Within PBEsol, the (11-20) facet of AuSrP (P-6m2, #187) (4.3 Å film) is found to have a specific surface energy of 0.9 J m⁻². Within PBEsol, Te_{Cl} in a sheet of ZnCaAsCl (1 in 8) (remark: doubtful: the moment doesn't fit the electron count, so bands are partly filled on this k-mesh) is found to have a total spin moment ms of the cell of 0.551 Bohr magnetons and a max. atomic spin moment ms of 0.095 Bohr magnetons. Within PBEsol, a neutral Pt vacancy in PtPd (P-6m2) (36-atom cell) is found to have a density of states within about 0.4 eV of the Fermi energy of 1.696 states/eV per atom. Within r2SCAN, the (110) facet of Au2V3 (I4/mmm, #139) (6.5 Å film) is found to have a density of states within about 0.2 eV of the Fermi energy of 0.699 states/eV per atom. Within PBEsol, the (010) facet of Ga4Ni2Ca3 (C2/m, #12) (6.4 Å film) is found to have an electron work function of 3.5 eV. The (100) facet of Al2Zn2Mg7 (C2/m, #12) (10.6 Å film) was studied in PBEsol, where its density of states within about 0.2 eV of the Fermi energy equals 0.436 states/eV per atom. Cd2Si2PAs3 (C2) was studied in rSCAN, where its hole effective mass (harmonic mean over directions) equals 0.191 m_0. A (110) slab of Fe4Ge (about 9 Å thick, with Os for the outermost Fe) was studied in HSE06, where its density of states within about 0.2 eV of the Fermi energy equals 0.352 states/eV per atom, its spin polarization near the Fermi level equals -5.23 % and its max. atomic spin moment ms equals 3.208 Bohr magnetons.